TiSnSi₈C₁₀ (R3m); PET-OMat-S+D3(BJ) (machine-learned potential); C44: 85.78 GPa; highest zone-center phonon frequency of the computed cell: 922.7 1/cm; Voigt-Reuss-Hill Poisson ratio ν_VRH: 0.231; longitudinal acoustic velocity (polycrystalline average): 9.790 km s⁻¹; transverse elastic wave velocity in the polycrystal: 5.792 km s⁻¹; Debye temperature from elastic constants: 857.1 K
Mg4Sn3SiN8 (P3m1); DFT-PBEsol (remark: doubtful); C44: 53.37 GPa; Voigt-Reuss-Hill Poisson ratio ν_VRH: 0.296; longitudinal acoustic velocity (polycrystalline average): 6.713 km s⁻¹; transverse elastic wave velocity in the polycrystal: 3.613 km s⁻¹; Debye temperature from elastic constants: 509.0 K
CoSnO₃ (cobalt metastannate) (R32); rigid-ion Morse (force field); C44: 74.53 GPa
TiMoN2 (P-6m2); PET-OMAD-S (machine-learned potential); C44: 179.4 GPa